Calculated properties

Calculations on a Hg substitutional on Au (Hg_Au) in Ga4AuSr2Ge3 (space group No. 115) (1 in 4) with r2SCAN yield an energy of substitution of 0.67 eV.
Calculations on Bi substituting for Sb in MgCuSb (space group Cmc21) (1 in 8) with LDA (remark: doubtful: it includes the strain energy of another functional's geometry) yield an energy of substitution of 0.56 eV.
Calculations on a Ti substitutional on Nb (Ti_Nb) in NbLaBa2O6 (space group No. 148) (1 in 4) with PBEsol yield an energy of substitution of 1.75 eV.
With MACE-MPA-0 (machine-learned potential), we obtain for Rb substituting for Na (site 1 of 2) in KNa2SbCl6 (space group R3) (1 in 8) an energy of substitution of -0.11 eV.
With HSE06, we obtain for a vanadium substitutional on Mn in PtMnSe4 (space group No. 12) (1 in 6) (remark: not the ground state; doubtful: it includes the strain energy of another functional's geometry) an energy of substitution of -1.01 eV.
Calculations on a Bi substitutional on Ge (Bi_Ge) (5-fold site) in Fe2Ge3 (space group No. 116) (1 in 24) with PBEsol (remark: doubtful) yield an energy of substitution of 2.08 eV.
With HSE06+D3(BJ), we obtain for N substituting for Se (site 3 of 5) in Hf3Ti2Se10 (space group P-3m1) (1 in 30) (remark: doubtful: it includes the strain energy of another functional's geometry) an energy of substitution of 1.08 eV.
Calculations on a Nb substitutional on Ti (Nb_Ti) (14-fold site) in ZnCo4Ti3 (space group No. 166) (1 in 12) with SevenNet-l3i5 (machine-learned potential) yield an energy of substitution of 0.72 eV.